formula & case & theory & remark & transition-state energy (relative to the separated reactants) [eV] \\
\hline
amorphous SiO$_2$ film surface with an areal OH density of 4.1/nm² & reaction O-H* + HfI4 → O-HfI3* + HI, 1.45 nm² cell & r2SCAN+rVV10 & this method missed its lab check on barriers; one patch of a glass that a learned potential made; the slab has a lower form & -0.81 \\